Computed values

[DFT-r2SCAN] HfSiO4 [I41/amd], H–H complex (H_i–H_i), charge -2, C2 symmetry: 2nd shortest d(H–Si) at the defect = 1.564 Å, length of the shortest H–Si bond at the defect center = 1.563 Å, net spin magnetic moment = 0 μ_B
[DFT-r2SCAN] diamond cubic Si [Fd-3m], Ge on Si's site next to interstitial H, charge -1, C3v symmetry: defect bond length d_H-Si from a single-k-point calculation in the 64-site supercell = 1.622 Å, net spin magnetic moment = 0 μ_B
[DFT-HSE06] diamond-cubic Ge [Fd-3m], Si on Ge's site next to interstitial H, at the measured lattice, charge -1, C3v symmetry (remark: the cell may be too small): defect bond length d_H-Si from a single-k-point calculation in the 64-site supercell = 1.566 Å
[DFT-r2SCAN] Si2N2O [Cmc21], F on O's site next to interstitial H, charge -2, C1 symmetry (remark: the structure may be metastable in r2SCAN): H-Si bond distance at the defect site = 1.561 Å, F-Si bond distance at the defect site = 1.746 Å, net spin magnetic moment = 0 μ_B
[HSE06 at r2SCAN's lattice] 4H-SiC [P63mc], S–H complex (S_C–H_i), 4H polytype, charge +1, Cs symmetry: length of the shortest H–Si bond at the defect center = 1.504 Å
[HSE06 at r2SCAN's lattice] zincblende Si0.5Ge0.5, H interstitial defect (H_i), an ordered alloy, charge -1, C3v symmetry: defect bond length d_H-Si from a single-k-point calculation in the 64-site supercell = 1.603 Å
[DFT-r2SCAN] GaN, Si–H complex (Si_Ga–H_i), charge 0, Cs symmetry: H-Si bond distance at the defect site = 1.589 Å, net spin magnetic moment = 0 μ_B
[RPBE at r2SCAN's lattice] α-quartz SiO2 [P3221], vacancy–H complex (V_O–H_i), charge -1, C1 symmetry: H-Si bond distance at the defect site = 1.525 Å
[DFT-HSE06] h-BN [P63/mmc], Si–H complex (Si_B–H_i), at the measured lattice, charge 0, C3v symmetry: H-Si bond distance at the defect site = 1.440 Å